Ru (0001), bare, reaction RuO4 → RuO3* + O* at a full inhibitor layer of trimethylamine (bound by NMe3 → C3H8N* + ½ H2; 3.2 per nm²), less one molecule per cell,, in-plane cell area 1.57 nm² by optB88-vdW//r2SCAN+rVV10 (remark: not checked against measurements; its electronic state is in doubt) => ΔE_rxn (separated reactants → adsorbed products) -4.83 eV
reaction Ti(CH3CH(CH3)O)3(NH3)* → Ti(CH3CH(CH3)O)3(NH2)* + H* on N/Ti-terminated TiN(100) by optB88-vdW//rev-vdW-DF2 (remark: this method puts whole depositions too far uphill) => reaction energy relative to isolated adsorbed species, without coadsorbate interactions -0.83 eV
the reaction RhO(Me-amd)* → RhO* + Me-amd* on Rh(111), Me-amd: N,N'-dimethylacetamidinate by optB88-vdW//rev-vdW-DF2 (remark: this method puts whole depositions too far uphill) => reaction energy relative to isolated adsorbed species, without coadsorbate interactions 0.44 eV
amorphous Si3N4 with 4.3 NH2 and 4.3 NH per nm², reaction N-H* + HfCl4 → N-HfCl3* + HCl at a full inhibitor layer of butanal (bound by butanal → C4H8O*; 0.9 per nm²), 1.16 nm² cell by r2SCAN+rVV10 (remark: not checked against measurements; its edge-sharing tetrahedra may be unusually reactive; one patch of a glass that a learned potential made; the slab has a lower form) => ΔE_rxn (separated reactants → adsorbed products) -1.22 eV, overall energy change of reaction from isolated reactants to isolated products -0.78 eV